Crystal & Symmetry & Method & Remark & Energy of mixing from Fe3Co2Pt4 and Cu3Co2Pt4 in the C2/m structure [meV/atom] \\
\hline
monoclinic FeCu2Co2Pt4 & #8 & GAM & doubtful: it includes the strain energy of another functional's geometry & 5.752 \\